Within GGA-PBEsol, the point defect C(i) in Heusler Fe2TiSi is found to have a ΔV on adding one C atom of 10.2 Å3 and a change in the cell's net magnetic moment due to a single carbon interstitial of 1.42 μ_B.